Calculated properties

formula, space group, case, functional, Λ_median of heat-carrying phonons [nm], median group speed of heat-conducting phonon modes [km s⁻¹], median phonon lifetime (heat-carrying modes) [ps]
orthorhombic Ca2 Fe1 Mn1 O5, Pnma, absolute temperature 300 K, r2SCAN+U, 31, 3.4, 6.4
ZnTiTeO6, P-31c, at 600 K, r²SCAN, 3.4, 2.9, 1.2
tetragonal Be2 S1 Te1, I-42d, absolute temperature 300 K, r²SCAN, 360, 3.2, 110
monoclinic O4 Y2, C2/m, absolute temperature 300 K, r²SCAN, 43, 3.7, 9.9